Calculated properties

According to DD-r²SCAN, substitutional In on the Zn site complexed with a vacant Zn site in wurtzite zinc oxide (P63mc, #186) (M_tot = 1 μ_B at q = 0, M_tot = 0 μ_B at q = -1) (remark: such values missed their lab check) has a ΔE_rel at q = 0, initial geometry q = -1 of 0.76 eV, a Huang–Rhys factor on the q = 0 potential energy surface, starting from the q = -1 structure of 23, an effective harmonic phonon energy of the q = 0 potential energy curve in the 0/-1 configuration coordinate diagram of 27 meV, a ΔE_rel at q = -1, initial geometry q = 0 of 0.98 eV, a Huang–Rhys factor on the q = -1 potential energy surface, starting from the q = 0 structure of 26 and an effective harmonic phonon energy of the q = -1 potential energy curve in the 0/-1 configuration coordinate diagram of 33 meV.
At the r²SCAN + harmonic transition-state theory level, S_i diffusion in dinickel silicide (Ni2Si) (Pnma, #62) (fastest direction: [010]) (remark: not checked against measurements; the small cell strains the interstitial, raising its energy; the small cell strains the saddle, raising its energy; an unconverged hop may be higher; most of the impurity would be trapped at vacancies, so a measured diffusivity would be lower) shows a log₁₀[D(100 °C)/(m² s⁻¹)] of -9.0, a log₁₀[D(400 °C)/(m² s⁻¹)] of -8.1, a log₁₀[D(800 °C)/(m² s⁻¹)] of -7.7, an effective activation energy of diffusivity, −kB d(ln D)/d(1/T), at 400 °C of 0.14 eV and a log10 D0 (D0 in m²/s, T = 400 °C) of -7.0.
According to TASK, interstitial-type H defect near the boundary of non-crystalline HfO2 on non-crystalline In2O3 (3.4 Å inside a-HfO2 from interface 1, coordinated by 1 O (q = +1) or 2 Hf (q = -1)) (remark: one site in one model; one charge is only metastable; not converged with the cell's size; its depth differs with its charge; the same calculation in HSE06 missed its lab check) has a defect level (+1/-1) above EV of a-In2O3 of 2.79 eV.
At the r²SCAN on r²SCAN+rVV10 geometries level, a Cl atom (in ClGa; bonded to Ga; accepting an H bond from O) of the adsorbed product of the step O-GaCl2* + H → O-GaCl* + HCl (earlier: GaCl3 monomer binds at O-H and loses Cl as HCl) on SiO2(101) (α-cristobalite, single SiOH: 4.9 nm⁻²) (at a coverage of 0.61/nm²) (remark: the product may have lower forms) shows an atoms-in-molecules (AIM) charge on Cl in the ground state of -0.59 e, a Bader atomic charge q(Cl) in the core-hole final state, hole charge counted of 0.10 e and a core-hole-induced increase in the adsorbate's Bader electron count (overestimates CT) of 0.20.
At the harmonic transition-state theory on r²SCAN+rVV10//rev-vdW-DF2 level, Mo(PF3)6* → Mo(PF3)5* + PF3* on Mo(110) precovered with 4.6 N atoms/nm² (cell cross-section 1.75 nm^2) (remark: the same calculation in rev-vdW-DF2 missed its lab check on clean surfaces' barriers; the layer rearranges into a higher form than its reference, and a lower one may exist; the search may have missed a lower arrangement of the layer; only an estimate, as no saddle converged) shows a log10 of the forward rate constant in s⁻¹ at 200 °C of -8.3, a log10 of the forward rate constant in s⁻¹ at 300 °C of -4.6, a log10 of the forward rate constant in s⁻¹ at 400 °C of -2.0 and a common logarithm of the reaction probability per surface collision from the gas phase at 300 °C, layer blocking not included of -15.9.
At the r²SCAN+rVV10 level, a Zn adatom on bare GaN(10-10) (remark: this method missed its lab check on metal adatoms; a lower site may have been missed; one such structure, met by chance) shows an adsorption energy from the free atom, once it has entered or rearranged the surface of -1.302 eV.
According to r²SCAN, an O atom (bonded to 1 In, 1 Ga and 1 Zn; 2.99 Å from the defect) at interstitial H (charge -1; as a hydroxyl; nearest metals Zn at 2.6 Å, In at 2.6 Å, Ga at 2.6 Å, Zn at 2.6 Å and Ga at 2.7 Å) in amorphous phase of In-Ga-Zn-O with 5:1:3 cation stoichiometry (remark: not checked against measurements; a learned potential made the glass; it may ionize in a larger cell; metals trap two of the electrons, and in HSE06 such forms are almost never as stable as charge +1; includes a lasting rearrangement of the glass; without the cell's charged background, about 0.2 eV higher per unit of positive charge; with the core hole its sign may differ) has an initial-state chemical shift of the O 1s binding energy from its mean in the defect-free film of 0.22 eV and an O 1s BE shift (initial state only, same atom, defective minus pristine) of -0.11 eV.
At the HSE level, a regular Si atom (as a self-trapping site) near the interface of HfO2/SiO2 on Si(001) (2.5 Å into amorphous SiO2 from interface 4, the lower (001) face of Si against SiO2, site bonded to 4 O) (remark: one site in one model; shallow levels aren't counted) shows a stable charge state throughout the Si band gap of 0.00 e.
According to r²SCAN+rVV10//rev-vdW-DF2, AlH3(N(CH3)3) adsorbed on Ru(0001) precovered with 1.3 hfac per nm² (1.59 nm² cell, hfac: hexafluoroacetylacetonate) (remark: the same calculation in rev-vdW-DF2 missed its lab check on clean surfaces; it may split as it lands) has an energy of adsorption (negative = exothermic) of -5.10 eV.
At the rev-vdW-DF2 level, the reaction Ru(Me-amd)2(CO)* → Ru(Me-amd)(CO)* + Me-amd* on Al/Ru-terminated RuAl(110) (Me-amd: N,N'-dimethylacetamidinate) (remark: this method missed its lab check) shows an energy barrier for the surface reaction from the adsorbed initial state of 0.63 eV.
According to r²SCAN+rVV10, the band of the bend of OH bonded to two Hf (mixed with the Si-O stretch of O bonded to Hf and Si; the higher in wavenumber of 2 such; one mode per cell) at the reacting site after the step O-H* + SiMe3Cl → O-SiMe3* + HCl on hydroxylated monoclinic HfO2(-111), with 2.3 terminal OH and 2.3 bridging OH per nm² (1.3 nm² cell) (remark: the product may have lower forms) has a share of the assigned vibration in the band of 69 %.
According to r²SCAN, an O atom (bonded to 3 In and 1 Ga; 2.60 Å from the defect) at an O vacancy holding one H (charge +1; as H on metal; the missing O was bonded to 1 In, 2 Ga and 1 Zn; nearest metals Ga at 1.8 Å, In at 2.0 Å, Ga at 2.6 Å, Zn at 3.1 Å and Ga at 3.2 Å) in amorphous phase of In-Ga-Zn-O with 3:2:1 cation stoichiometry (remark: such values missed their lab check; a learned potential made the glass) has a C_Q(¹⁷O) of 1.65 MHz and a quadrupole asymmetry parameter η of 0.85.
According to PBEsol ΔSCF on HSE06 geometries, an O atom (bonded to 3 Al at 1.73 to 1.90 Å; 4.3 Å from the defect's centre; 2.9 Å into the amorphous Al2O3 from the interface at the Ga face (0001) of GaN) at interstitial H (charge -1; 3.3 Å into the amorphous Al2O3 from the interface at the Ga face (0001) of GaN) in a stack of Al2O3/GaN(0001) stack (remark: atoms' shifts narrowly missed their lab check; one small model of the interface; the glass has partly ordered; includes a wider rearrangement of the stack) has a core-level shift (CLS) of O 1s from its mean binding energy inside the pristine (defect-free) amorphous Al2O3 of -0.70 eV, an initial-state contribution to the O 1s core-level shift relative to the mean line position inside defect-free amorphous Al2O3 of -0.69 eV and an O 1s CLS, screening part (ref. mean line inside defect-free a-Al2O3) of -0.01 eV.
According to HSE, O on N's site with added H near the interface of Al2O3 on Al0.25Ga0.75N(0001) (3.6 Å inside Al0.25Ga0.75N from interface 1, Al2O3/Al0.25Ga0.75N on the (0001) Ga face) (remark: one site in one model; the passivant doesn't stay bonded at the defect) has a total spin moment in charge state +1 of 1 μ_B and a Hirshfeld spin on the main spin-bearing atom, H, q = +1 of 0.34 μ_B.
At the HISS level, interstitial molecular N2 in amorphous indium gallium oxide (In:Ga = 2:1) (mean over near-void sites) (remark: a learned potential made the glass; not checked against measurements; a lower hop is often missed; one hop doesn't show how mobile it is) shows a minimum energy barrier for one N2 hop to another site at charge 0 of 2.27 eV.
At the RPBE level, Ta diffusion along the coincidence interface of Mo(001) with TiN(001) (8:9 surface unit cells, twist angle 45°, in-plane strain in TiN of -0.7% and -0.7%) (remark: the same calculation in r2SCAN missed its lab check; an idealized interface) shows an activation enthalpy of diffusion in the [010] direction, including any defect formation enthalpy of 2.58 eV and an activation enthalpy of diffusion in the [-100] direction, including any defect formation enthalpy of 2.58 eV.
At the HSE06 on r²SCAN+rVV10 geometries level, a free-standing (010) film of 6 cation layers cut from monoclinic (P21/c) Hf0.5Zr0.5O2 (Hf and Zr in alternate planes, with 2 × (O replaced by 2 F) on each face per 27 Å² cell) (remark: not checked against measurements; the k-mesh can miss a band edge) shows a depth of the bulk conduction band minimum below the higher of the two surface vacuum levels of 4.54 eV and an E_vac − E_CBM(bulk) at the face with the lower vacuum level of 3.63 eV.
According to HSE, substitutional vanadium on the Zr site in monoclinic zirconia (charge-state-specific ground-state geometry) (remark: not checked against measurements) has an E(0/−) - E_VBM of 2.49 eV, a pressure dependence of the (0/-1) level above EV, d(ET − EV)/dP of 3 meV/GPa and a pressure coefficient of the energy separation from the (0/-1) level up to the CBM of -6 meV/GPa.
According to TASK, V_O with 2 N substituting for 2 adjacent O, near the amorphous Al2O3/amorphous SiO2 interface (d_int = 0.6 Å (in a-Al2O3, from interface #1)) (remark: one site in one model; includes a wider rearrangement of the stack; the same calculation in HSE06 missed its lab check) has a defect level (0/-1) above EV of a-Al2O3 of 3.49 eV and a defect level (-1/-2) above EV of a-Al2O3 of 4.86 eV.
At the PBE0-D3(BJ)/SMD//B3LYP-D4 with 12 explicit outer waters level, the aqueous-phase addition reaction [WO4]²⁻ + C9H7NO → [WO3(C9H6NO)(OH)]²⁻ (ligand, in any protonation state: 8-hydroxyquinolinate) (remark: not checked against measurements, and ωB97M-V/SMD's mean absolute error on binding constants is 2.5 log units) shows a log Keq at 25 °C of 2.5.
At the r²SCAN level, C on O's site next to Mo on In's site in bixbyite In2O3 (Ia-3) (in its lowest form at each charge) (remark: its two charges lie on unlike sites or axes; not checked against measurements) shows an E(3+/+) - E_VBM of 1.01 eV, a pressure dependence of the (+3/+1) level above EV, d(ET − EV)/dP of -20 meV/GPa and a pressure coefficient of the energy separation from the (+3/+1) level up to the CBM of 53 meV/GPa.
At the HSE level, C on O's site in hexagonal La2O3 (P-3m1) (net spin 1 μB at charge +5 and 0 μB at charge +4, in a metastable form at charge +4) (remark: one charge is never the lowest (negative U); an unsure charge correction) shows an E(5+/4+) - E_VBM of 2.48 eV and an E_CBM - E(5+/4+) of 2.76 eV.
According to HSE06 on r²SCAN geometries, copper on the indium sublattice at the In-core Lomer dislocation in indium phosphide (InP) (F-43m, #216) (Burgers vector 1/2⟨110⟩, line along ⟨110⟩, glide plane (001), core structure: 5/7 ring, one defect per 16.7 Å of line) (remark: the same calculation in r2SCAN missed its lab check in Si; may be much too strong, as the cell's other dislocations add to the shear; the crystal between the cell's cores is strongly sheared) has a defect–dislocation binding energy for q = 0, positive for attraction of 1.61 eV.
At the optB88-vdW//rev-vdW-DF2 level, the elementary step H2O* → OH* + H* on the O-precovered (7.6 per nm²) Si-terminated PtSi(011) surface, axes b < a < c (cell cross-section 1.58 nm^2) (remark: the same calculation in rev-vdW-DF2 missed its lab check on clean surfaces' barriers; the layer has a lower arrangement that the search missed; the surface itself rearranges; counts from the reactant's rearranged layer; may include a further rebuilding of the surface) shows a transition-state energy relative to that on the clean surface, both referenced to the gas phase of -0.15 eV.